C₄₀H₂₈MnN₂O₆ in P1̄, triclinic | r2SCAN+rVV10 | electron density-of-states effective mass 1.8 m_e | conduction-band effective DOS at 300 K 6.2e+19 cm^-3 | E(next same-spin CB) − E(lowest CB) 0.26 eV | separation between Ec↑ and Ec↓ 0.04 eV | density of states effective mass of holes 12 m_e | effective valence band density of states (300 K) 1.1e+21 cm^-3
MgAg₂SrF₆ in P2₁/c, monoclinic | r2SCAN meta-GGA | electron density-of-states effective mass 0.52 m_e | conduction-band effective DOS at 300 K 9.4e+18 cm^-3 | energy offset of the second conduction band from the first 2.00 eV | valence-band hole effective mass 12 m_e | density of states effective mass of holes 12 m_e | effective valence band density of states (300 K) 1e+21 cm^-3
V₂BaNa₂O₇ in R32, rhombohedral | r2SCAN meta-GGA | electron density-of-states effective mass 13 m_e | conduction-band effective DOS at 300 K 1.2e+21 cm^-3 | energy offset of the second conduction band from the first 0.00 eV | valence-band hole effective mass 9.0 m_e | density of states effective mass of holes 13 m_e | effective valence band density of states (300 K) 1.2e+21 cm^-3
Ti₂NaCl₆ in C2/m, monoclinic | r2SCAN+U | electron density-of-states effective mass 5.5 m_e | conduction-band effective DOS at 300 K 3.3e+20 cm^-3 | E(next same-spin CB) − E(lowest CB) 0.69 eV | separation between Ec↑ and Ec↓ 1.54 eV | valence-band hole effective mass 6.1 m_e | density of states effective mass of holes 10 m_e
MgCa₂F₆ in P4₂/mnm, tetragonal | r2SCAN meta-GGA | electron density-of-states effective mass 0.60 m_e | conduction-band effective DOS at 300 K 1.2e+19 cm^-3 | energy offset of the second conduction band from the first 1.23 eV | valence-band hole effective mass 5.5 m_e | density of states effective mass of holes 5.1 m_e | effective valence band density of states (300 K) 2.9e+20 cm^-3
GdCaLiSe₃ in C2/m, monoclinic | r2SCAN meta-GGA | electron density-of-states effective mass 0.50 m_e | conduction-band effective DOS at 300 K 8.7e+18 cm^-3 | E(next same-spin CB) − E(lowest CB) 0.70 eV | valence-band hole effective mass 0.77 m_e | density of states effective mass of holes 1.5 m_e | effective valence band density of states (300 K) 4.6e+19 cm^-3
Na2Li2ZrSe4 in C2/m | r2SCAN meta-GGA | electron density-of-states effective mass 1.3 m_e | conduction-band effective DOS at 300 K 3.8e+19 cm^-3 | energy offset of the second conduction band from the first 1.16 eV | valence-band hole effective mass 0.71 m_e | density of states effective mass of holes 2.1 m_e | effective valence band density of states (300 K) 7.6e+19 cm^-3
C₈H₁₀N₄O₄S in P1̄, triclinic | r2SCAN+rVV10 | electron density-of-states effective mass 5.0 m_e | conduction-band effective DOS at 300 K 2.8e+20 cm^-3 | energy offset of the second conduction band from the first 0.02 eV | valence-band hole effective mass 9.0 m_e | density of states effective mass of holes 7.0 m_e | effective valence band density of states (300 K) 4.7e+20 cm^-3
PaInCd₂O₆ in R3, rhombohedral | r2SCAN meta-GGA | electron density-of-states effective mass 0.49 m_e | conduction-band effective DOS at 300 K 8.5e+18 cm^-3 | energy offset of the second conduction band from the first 0.73 eV | valence-band hole effective mass 1.3 m_e | density of states effective mass of holes 3.7 m_e | effective valence band density of states (300 K) 1.8e+20 cm^-3
C₁₄H₁₄N₂ in P1̄, triclinic | r2SCAN+rVV10 | electron density-of-states effective mass 6.1 m_e | conduction-band effective DOS at 300 K 3.7e+20 cm^-3 | energy offset of the second conduction band from the first 0.02 eV | valence-band hole effective mass 11 m_e | density of states effective mass of holes 9.6 m_e | effective valence band density of states (300 K) 7.5e+20 cm^-3
Mo₄O₂₄P₅ in Cc, monoclinic | r2SCAN+U | electron density-of-states effective mass 8.8 m_e | conduction-band effective DOS at 300 K 6.5e+20 cm^-3 | E(next same-spin CB) − E(lowest CB) 0.00 eV | separation between Ec↑ and Ec↓ 0.03 eV | valence-band hole effective mass 12 m_e | density of states effective mass of holes 9.0 m_e
Tl2HoYSe4 in P2/m | r2SCAN+rVV10 | electron density-of-states effective mass 2.9 m_e | conduction-band effective DOS at 300 K 1.2e+20 cm^-3 | energy offset of the second conduction band from the first 0.00 eV | valence-band hole effective mass 0.28 m_e | density of states effective mass of holes 0.31 m_e | effective valence band density of states (300 K) 4.3e+18 cm^-3